DFT results

Within r2SCAN, Nb6O (C2/m) is found to have an imaginary part of the interband dielectric function at 3 eV of 20 and an imaginary part of the interband dielectric function at 5 eV of 13.